crystal & space group & case & theory & remark & result \\
\hline
FeAl2B2 & P4/mbm, no. 127 & neutral boron on the iron site (BFe), periodic cell with 40 atoms & HSEsol & - & density of electronic states g(E) within roughly 0.4 eV on either side of the Fermi level 0.159 states/eV per atom; spin polarization around the Fermi energy 0.52 %; total spin moment per cell 6.881 Bohr magnetons; largest on-site spin moment 1.683 Bohr magnetons \\
Zr4Nb2C3N3 & C2/m & - & r2SCAN+SOC & - & density of electronic states g(E) within roughly 0.4 eV on either side of the Fermi level 0.248 states/eV per atom \\
MgRu4FeGa2 & P4/mmm, no. 123 & aluminum-on-gallium substitution (AlGa) (14-fold site), on 1 of 8 sublattice sites & PBEsol & not the ground state & density of electronic states g(E) within roughly 0.4 eV on either side of the Fermi level 0.834 states/eV per atom; spin polarization around the Fermi energy 8.02 %; total spin moment per cell 9.248 Bohr magnetons; largest on-site spin moment 2.348 Bohr magnetons \\
PdCr2Te4 & I41/amd, no. 141 & neutral palladium on the tellurium site (PdTe), periodic cell with 28 atoms & PBEsol & - & density of electronic states g(E) within roughly 0.4 eV on either side of the Fermi level 0.621 states/eV per atom; spin polarization around the Fermi energy 21.62 %; total spin moment per cell 21.62 Bohr magnetons; largest on-site spin moment 2.918 Bohr magnetons \\
Ag14SnGe & Amm2, no. 38 & neutral tin on the silver site (SnAg) (site 4 of 7), periodic cell with 32 atoms & HISS & - & density of electronic states g(E) within roughly 0.4 eV on either side of the Fermi level 0.241 states/eV per atom \\
NbAu2 & P6/mmm & Sb substituting for Nb, 16.7% Sb & PBEsol & - & density of electronic states g(E) within roughly 0.4 eV on either side of the Fermi level 0.457 states/eV per atom \\
CrRh3 & P-6m2, no. 187 & - & PBEsol & - & density of electronic states g(E) within roughly 0.4 eV on either side of the Fermi level 1.101 states/eV per atom \\
HfZrSi2 & Amm2, no. 38 & gallium-on-silicon substitution (GaSi) (next to 4 Hf, 2 Si and 3 Zr), on 1 of 12 sublattice sites & optB88-vdW & - & density of electronic states g(E) within roughly 0.4 eV on either side of the Fermi level 0.304 states/eV per atom \\
CrPdAu2 & P4/mmm & - & PBEsol & - & density of electronic states g(E) within roughly 0.4 eV on either side of the Fermi level 0.670 states/eV per atom; spin polarization around the Fermi energy 80.34 %; G_Hill 52.88 GPa; Young's modulus (Voigt–Reuss–Hill average) 143.9 GPa; single-crystal elastic constant C11 220.6 GPa; single-crystal elastic constant C12 139.8 GPa \\
NiCo2Ge2 & Pmma, no. 51 & - & SCAN+rVV10 & - & density of electronic states g(E) within roughly 0.4 eV on either side of the Fermi level 0.617 states/eV per atom \\
1T-HfTe2 & P-3m1 & - & r²SCAN & doubtful & density of electronic states g(E) within roughly 0.4 eV on either side of the Fermi level 0.178 states/eV per atom \\
ScNi2Zn & P4/mmm, no. 123 & neutral nickel vacancy defect (VNi), periodic cell with 32 atoms & LDA & - & density of electronic states g(E) within roughly 0.4 eV on either side of the Fermi level 0.467 states/eV per atom \\